Within rev-vdW-DF2, N2O(ad) → N2(ad) + O(ad) on EtCp/Ru(0001) (EtCp precoverage 1.9 × 10¹⁴ cm⁻²) (simulation cell of 1.59 nm² in the surface plane) (remark: this method missed its lab check on clean surfaces' barriers; the barrier may be too high, as the path starts above the reactants' lowest state; the saddle has no imaginary mode on a rigid slab; the saddle is mainly another motion than the bond's breaking; the clean surface's value is doubtful; the clean surface's cell may differ in width) is found to have a ΔE_a,app (covered − clean), with gas-phase reference states of 0.20 eV. the reaction Ni(CH2CHCH2)(Cp)* → Ni(CH2CHCH2)* + (Cp)* on Al/Ni-terminated NiAl(110) precovered with 12.8 Al per nm² (simulation cell of 0.94 nm² in the surface plane) was studied in rev-vdW-DF2 (remark: this method missed its lab check on clean surfaces' barriers; DFT didn't follow the whole path; it binds differently on the clean surface; the clean surface's value is doubtful), where its ΔE_a,app (covered − clean), with gas-phase reference states equals -0.92 eV. RhH(PF3)4(a) → RhH(PF3)3(a) + PF3(a) on phosphorus-precovered rhodium (111) at 5.1 P nm⁻² (simulation cell of 1.57 nm² in the surface plane) was studied in rev-vdW-DF2 (remark: this method missed its lab check on clean surfaces' barriers; it binds differently on the clean surface; the clean surface's cell may differ in width; the clean surface's value is doubtful), where its ΔE_a,app (covered − clean), with gas-phase reference states equals 1.63 eV. the reaction Ir(MeCp)(chd)* → Ir(cyclo[C(CH2)CHCHCHCH])(chd)* + H* on Ir(111) precovered with 1.2 (MeCp) per nm² (1.61 nm² cell, chd: 1,3-cyclohexadiene) was studied in optB88-vdW//rev-vdW-DF2 (remark: the same calculation in rev-vdW-DF2 missed its lab check on clean surfaces' barriers; it binds differently on the clean surface), where its ΔE_a,app (covered − clean), with gas-phase reference states equals 0.35 eV.